First-principles data

| Compound | Space group | Case | Theory | Remark | Result |
|---|---|---|---|---|---|
| 2H-aluminium nitride | - | S–Ge complex (SN–GeAl), charge -1, spin 1/2, about Cs symmetry, nucleus: N with 4 Al at 1.86 to 1.91 Å, 3.16 Å from the atom with the most spin | DD-PBE0 on HSE06 geometries | - | ¹⁴N isotropic hyperfine coupling constant 18.9 MHz; axial part b of the ¹⁴N hyperfine interaction (A∥ = a_iso + 2b) 1.52 MHz; ¹⁴N quadrupole coupling constant e²qQ/h -0.28 MHz; spin density integrated over the atom's Voronoi cell 0.042 electrons |
| h-boron nitride | P63/mmc | Mg–B complex (MgB–BN), at the measured lattice, charge 0, spin 1/2, about C1 symmetry, nucleus: N with 3 B at 1.41 to 1.46 Å, 2.67 Å from the atom with the most spin | r²SCAN on HSE06 geometries | in a test radical the isotropic part was over 25% off the all-electron value | ¹⁴N isotropic hyperfine coupling constant 1.91 MHz; axial part b of the ¹⁴N hyperfine interaction (A∥ = a_iso + 2b) 1.71 MHz |
| wurtzite gallium mononitride | - | Li–As complex (LiGa–AsN), charge -1, spin 1/2, about C3v symmetry, nucleus: N with 4 Ga at 1.94 to 1.96 Å, 3.46 Å from the atom with the most spin, mean of 3 alike | r²SCAN on HSE06 geometries | in a test radical the isotropic part was over 25% off the all-electron value | ¹⁴N isotropic hyperfine coupling constant 6.58 MHz; axial part b of the ¹⁴N hyperfine interaction (A∥ = a_iso + 2b) 1.86 MHz |